Computed values

We ran r2SCAN+D3(BJ) on Nb3WS8 (C2/m, monoclinic) and found that its average nearest-neighbor distance around Nb (CN = 6) is 2.467 angstrom and its average nearest-neighbor distance around W (CN = 6) is 2.429 angstrom.
We ran r²SCAN on Zr3Ti2NbN6 (C2/m, monoclinic) and found that its average nearest-neighbor distance around Nb (CN = 6) is 2.272 angstrom and its average nearest-neighbor distance around Ti (CN = 6) is 2.207 angstrom.